First-principles data

| Formula | Symmetry | Case | Method | Remark | Result |
|---|---|---|---|---|---|
| Hf6C3N2O | C2/m, No. 12 | (100) slab, 6.8 Å film | WC | - | work function 2.71 eV |
| Cu3AgZn2Zr2Se8 | C2 | - | PET-OMat-S (machine-learned potential) | - | volume 24.4 Å³ per atom |
| SnSiGe2 | P-4m2 | Bi substituting for Ge (next to 4 Si), 1 in 16 | GAM | - | substitution energy 1.01 eV |
| Ni3AgIn2 | P-6m2, No. 187 | Si_In (6-fold site), 1 in 12 | BEEF-vdW | - | density of states within about 0.4 eV of the Fermi level 0.693 states/eV per atom |
| Ni3Si4 | R-3m, No. 166 | Sn_Si (6-fold site), 1 in 16 | TM | doubtful: it includes the strain energy of another functional's geometry | substitution energy 0.23 eV |
| Nb6FeSn | Pm-3, No. 200 | Al_Fe, 1 in 4 | PET-OMat-S (machine-learned potential) | - | substitution energy -1.24 eV |
| Mg2VO4 | Fd-3m | Sb substituting for Mg, 1 in 8 | GGA-PBEsol | - | density of states within about 0.4 eV of the Fermi level 0.356 states/eV per atom; spin polarisation near the Fermi level 99.86 %; net spin moment of the cell 5 μB; largest spin moment on one atom 1.029 μB |
| BaLaBi | I4/mmm, No. 139 | (100) slab, 9.9 Å film | MS-PBEl | - | density of states within about 0.2 eV of the Fermi level 1.158 states/eV per atom |